{"compound": "bare Cu(111)", "system": "reaction thiophene → C4H3S* + H* (by C-H scission), 0.88 nm² cell", "method": "r2SCAN+rVV10", "C-H distance at the transition state (a bond that the reaction breaks) [Å]": 1.62, "lower bound on the transition state's imaginary frequency [cm-1]": 1210, "zero-point correction to the transition-state energy (relative to the separated reactants) [eV]": -0.19}